Simulation summary

Calculations on Ba4SbTe2 (I41/amd) with r2SCAN+rVV10 yield a net magnetic moment of 0.13 μB per atom.
With r2SCAN+rVV10, we obtain for NaPuTeSe (No. 160) a volume of 29.3 Å³ per atom.
Calculations on SrRh (P63/mmc) with r2SCAN (remark: metallic, and in good metals electrons carry most of the heat) yield a bulk over shear modulus of 2.36, a longitudinal sound speed of 3.99 km/s, a transverse sound speed of 2.07 km/s, a mean sound speed of 2.32 km/s, a Debye temperature of 229 K and a minimum lattice thermal conductivity of 0.50 W/(m K).
Calculations on Mn4AlGeC2 (No. 187) with r2SCAN yield a reflectance (450 nm) of 48 %, a reflectance (550 nm) of 54 %, a reflectance (633 nm) of 59 % and a reflectance (650 nm) of 58 %.
Calculations on KMn(SeO4)2 (No. 2) with r2SCAN yield an elastic constant (C45) of 0.3 GPa, an elastic constant (C46) of 1.5 GPa and an elastic constant (C56) of 1.7 GPa.
With r2SCAN, we obtain for CaMgAmNbO6 (No. 7) an other spins edge below the valence band top of 2.17 eV and an other spins edge above the conduction band bottom of 1.58 eV.
With HSE06, we obtain for Ni4TiGeO8 (F-43m) a theoretical band gap of 4.18 eV.
Calculations on the thallium lanthanum copper sulfide TlLa2CuS4 (No. 63) with r2SCAN+rVV10 yield a mean Bader charge (Tl) of 0.66 e, a mean Bader charge (La) of 1.88 e, a mean Bader charge (Cu) of 0.45 e and a mean Bader charge (S) of -1.22 e.
Calculations on the scandium cobalt antimonide Sc4Co3Sb4 (No. 6) with r2SCAN yield a net magnetic moment of 0.26 μB per atom.
With r2SCAN with spin–orbit coupling, we obtain for the bismuth aluminum oxide BiAlO3 (No. 160) a r2SCAN gap with the coupling of 2.86 eV.
Calculations on Mg4RuIrSi2 (P-6m2) with r2SCAN yield a plasma frequency of 5.28 eV, a rms Fermi velocity of 6.45 ×10⁵ m/s, a resistivity times mean free path of 13.7 ×10⁻¹⁶ Ω m², a lowest plasma frequency of 1.83 eV, a highest plasma frequency of 6.34 eV and a resistivity times mean free path along best axis of 10.2 ×10⁻¹⁶ Ω m².
Calculations on the tantalum iron silicide Ta4FeSi (No. 124) with r2SCAN yield a field gradient Vzz (Ta) of 12.1 ×10²¹ V/m², a field gradient's asymmetry (Ta) of 0.25, a quadrupole coupling size (Ta) of 926 MHz, a highest NQR line (Ta) of 197 MHz, a field gradient Vzz (Fe) of 2.04 ×10²¹ V/m² and a field gradient's asymmetry (Fe) of 0.00.